Compound & Symmetry & System & Functional & Remark & Result \\
\hline
ScInAl2O6 & P-3m1 & -1% uniaxial strain along [11-20] & PBEsol & - & a-axis lattice constant 3.241 Å; unit-cell edge length c 11.73 Å; mass density 4.854 g/cm3; ⟨d_NN⟩ 1.924 Å; minimum distance from Al to its nearest neighbors 1.863 Å; d_max from Al to its first coordination shell 1.890 Å \\
InGaS3 & C2/m, #12 & -1% biaxial strain in the (100) plane & PBE & - & V/N 22.6 Å³/atom \\
Au7Ag & Pmmm, #47 & - & PET-MAD-S 1.6 (machine-learned potential) & - & V/N 17.8 Å³/atom \\
MnCo3 & P2/m, #10 & - & WC & doubtful: it includes the strain energy of another functional's geometry & heat of formation 0.12 eV atom⁻¹ \\
Pb2SnTiO6 & Pmm2, #25 & - & PBE & - & m_e* 0.64 m_e \\
ordered CdS0.5Se0.5 & P-4m2, #115 & +2% uniaxial strain along [100] & MS2 & - & calculated minimum direct band gap 1.005 eV \\
CuZn2Te3 & P3m1, #156 & at 2 GPa & PBE & - & a-axis lattice constant 4.240 Å; unit-cell edge length c 10.42 Å; mass density 5.907 g/cm3; ⟨d_NN⟩ 2.590 Å; mean Cu-site bond distance (CN = 4) 2.562 Å \\
In3GaNAs3 & R3m, #160 & - & PET-OMat-S (machine-learned potential) & - & lowest q = 0 optical phonon frequency ν_opt (minus sign if imaginary) -46.62 cm^-1 \\
GeSb2SeTe3 & Imm2 & - & PET-OMat-S (machine-learned potential) & - & heat of formation -0.07 eV atom⁻¹ \\
BaCdF4 & P4/mmm, #123 & - & PBE & doubtful: the cell is unstable against strain in DFT & single-crystal elastic constant C11 100.4 GPa; single-crystal elastic constant C12 55.05 GPa; single-crystal elastic constant C13 47.65 GPa; single-crystal elastic constant C33 131.4 GPa; single-crystal elastic constant C44 -35.60 GPa \\
HfWTi2O8 & Cm, #8 & +3% uniaxial strain along [010] & MACE-MPA-0 (machine-learned potential) & - & strain-induced change in total energy 6.336 meV per atom; applied uniaxial stress (σ > 0 for tension) 4.942 GPa \\
L12 Fe3Au & - & - & r2SCAN & - & density of states within about 0.2 eV of the Fermi energy 0.960 states/eV per atom; average v_F 3.097 10⁵ m/s; spin polarization near the Fermi level -69.31 %; maximum spin magnetic moment on a single atom 3.019 μ_B \\